## Ga8Ni9Dy2 (No. 166)
r2SCAN results
resistivity × mean free path (ρλ): 19.0 10⁻¹⁶ Ω m²
best-axis resistivity scaling figure of merit ρ_0 × λ: 11.2 10⁻¹⁶ Ω m²
resistivity × electron MFP, worst axis: 29.1 10⁻¹⁶ Ω m²
majority-minus-minority spin polarisation of the current: -3 %

## Cu2BaK2O3 (No. 38)
r2SCAN+U results
V/N: 19.4 Å^3/atom

## Hf2LuCaN4 (0001) (No. 166)
r2SCAN results
surface formation energy: 1.75 J/m^2

## TiScLi2B6 (No. 156)
r2SCAN results
density: 2.78 g/cc
decomposition energy (negative if stable): 23 meV per atom
cohesive energy of the solid: 5.58 eV/atom
N(E_F): 0.20 per eV per atom

## ordered Hg0.25Cd0.75SbAs0.25P0.75 (No. 4), temperature: 300
Boltzmann equation in PET-MAD, on a structure that the potential relaxed and DFT didn't results
average lattice thermal conductivity at 300 K from the Boltzmann transport equation with a machine-learned potential: 1.00 W/m·K
κ_L along the highest-κ_L direction (BTE, MLIP, 300 K): 1.05 W/m·K
lattice contribution to the thermal conductivity at 300 K, minimized over direction (Boltzmann equation, ML interatomic potential): 0.95 W/m·K
κ_L anisotropy (max/min) at 300 K from the phonon BTE with an ML potential: 1.11
average isotopically pure lattice thermal conductivity at 300 K (BTE, machine-learning potential): 1.00 W/m·K
average phonon linewidth-to-frequency ratio at 300 K from the Boltzmann transport equation with a machine-learned interatomic potential: 2.14 %

## Mo4Ti3C7 (01-18) (No. 166)
r2SCAN results
E_vac − E_F: 3.78 eV

## ordered Mg0.2Hg0.8S (No. 119)
r2SCAN+rVV10 results
V/N: 24.9 Å^3/atom

## HgAg2GeTe4 (No. 82)
r2SCAN's bands fitted to HSE06's (with spin-orbit coupling) results
bandgap of the input band structure (HSE06 with spin-orbit coupling, negative if the bands overlap): 0.33 eV